DFT results

LDA gives SrAl2C2 (P-3m1) (remark: doubtful: it includes the strain energy of another functional's geometry) a heat of formation of -0.15 eV/atom.

HSE06 gives Cs2PbBr2At2 (I4/mmm, No. 139) (at 1.5 GPa) a computed band-gap energy of 2.47 eV.

r2SCAN predicts that Li2GeSe2Te (Imm2) (+3% biaxial strain in the (001) plane) has a mean atomic volume of 26.5 A^3/atom.

r2SCAN+D3(BJ)+SOC predicts that ordered Sr0.5Ba0.5 (Pm-3m, No. 221) has a mean atomic volume of 59.3 A^3/atom.

PBEsol predicts that MgY2B6 (P6/mmm, No. 191) has a lowest ω_opt(Γ) (< 0 if imaginary) of 187.9 1/cm, a ρ_ph(300 K) in the ab plane of 58.12 μΩ·cm, a 300 K lattice-scattering resistivity along c of 20.57 μΩ·cm, an electron-phonon coupling parameter of 0.620 and an average distance an electron travels between collisions at 300 K of 5.196 nm.

Stillinger-Weber (force field) gives Cd2Hg2ZnS5 (R3m) a lowest ω_opt(Γ) (< 0 if imaginary) of 39.32 1/cm.

LDA predicts that Na4AuIBrCl (P2/m) has a mean atomic volume of 24.6 A^3/atom.

MACE-MPA-0+D3(BJ) (machine-learned potential) predicts that ordered MgGe0.5Si0.5N2 (I-4, No. 82) (remark: without LO-TO splitting) has a top zone-centre optical mode of 803 1/cm.

PBEsol gives Ba3CdSn2O8 (Pm) a mean atomic volume of 15.9 A^3/atom.

GW (G₀W₀@r2SCAN) predicts that PdTeO3 (P21/m) (+1% biaxial strain in the (001) plane) has a computed band-gap energy of 1.91 eV.

PBEsol predicts that Zr3NiIn2 (P-3m1, No. 164) (remark: without LO-TO splitting) has a top zone-centre optical mode of 220 1/cm.

r2SCAN predicts that ordered In0.2Ga0.4Al0.4P0.6Sb0.4 (Cm, No. 8) has a mean atomic volume of 24.5 A^3/atom.

MACE-MPA-0 (machine-learned potential) gives LuH2S2Cl (P21/m, No. 11) (remark: doubtful: it relaxed to a cell whose proportions differ from the given one's by over 8%) a lowest ω_opt(Γ) (< 0 if imaginary) of -27.26 1/cm.

AM05 predicts that Mg2Zn2S3Te (Amm2) (at 1 GPa) has a computed direct band gap of 1.091 eV.

RS-DDH predicts that AlGa3GeAs2Se (Cm, No. 8) has a computed band-gap energy of 1.28 eV.

HSE06 predicts that HfMoSi (P-62m, No. 189) has a computed band-gap energy of 0.00 eV.

AM05 gives ordered SrI0.5Br1.5 (P-4m2, No. 115) (remark: doubtful: it includes the strain energy of another functional's geometry) a heat of formation of -2.03 eV/atom.

PBEsol predicts that V2WTa2 (R-3m, No. 166) has a mean atomic volume of 15.3 A^3/atom.

r2SCANh predicts that ordered Mg0.5Cd0.25Zn0.25Se (P-4m2, No. 115) (+1% biaxial strain in the (110) plane) has a computed band-gap energy of 2.70 eV.

r2SCAN+rVV10 predicts that ordered WS1.5Te0.5 (Pm, No. 6) has a CBM effective mass of 0.55 m_e.

WC predicts that SrAgBi (I41md, No. 109) (at 1 GPa) has a density of states within about 0.2 eV of the Fermi energy of 0.322 states/eV per atom.

HSEsol gives C54 TiSi2 (Fddd, No. 70) (remark: without LO-TO splitting) a top zone-centre optical mode of 457 1/cm.

mBEEF predicts that LiYSe2 (I41/amd, No. 141) has a heat of formation of -1.86 eV/atom.

AM05 gives Hg5Zn2Te7 (I-4m2, No. 119) (remark: doubtful: it includes the strain energy of another functional's geometry) a heat of formation of -0.23 eV/atom.

PBEsol gives TaPt2 (Immm, No. 71) an energy relative to the I4/mmm phase of -18.77 meV per atom, a Poisson's ratio (Voigt–Reuss–Hill average) of 0.312, a longitudinal sound speed in the polycrystalline material of 4.693 km s⁻¹, a v_t (polycrystal) of 2.454 km s⁻¹ and a Debye characteristic temperature from elastic data of 327.4 K.

revPBE0 predicts that CuAu-ordered CuInS2 (P-4m2) has a computed direct band gap of 1.863 eV. In the lab, CuInS2 (chalcopyrite, I-42d) shows a band gap of 1.53 eV.

r2SCAN+D3(BJ)-ATM+SOC predicts that ordered Ta0.75Nb0.25Pd (I4/mmm, No. 139) has a mean atomic volume of 15.9 A^3/atom.

optB88-vdW predicts that L10 VPt (+2% uniaxial strain along [001], other dimensions held) has a density of states within about 0.2 eV of the Fermi energy of 0.757 states/eV per atom, a Fermi-surface average of v_F of 4.409 10⁵ m/s, an E_strained − E_unstrained of 7.243 meV per atom and a σ (uniaxial, tension positive) of 7.754 GPa.

r2SCAN predicts that ordered AuGaS1.5Se0.5 (C2, No. 5) has a CBM effective mass of 0.41 m_e.

PBEsol gives antiperovskite Mn3PtN (remark: not the ground state; without LO-TO splitting) a top zone-centre optical mode of 558 1/cm.

rVV10 predicts that RhTe5 (Cmmm, No. 65) (at 1.5 GPa) has a mean atomic volume of 29.2 A^3/atom.

PBEsol gives CuCdGaS3 (Cm, No. 8) (-3% biaxial strain in the (001) plane) a mean atomic volume of 19.7 A^3/atom.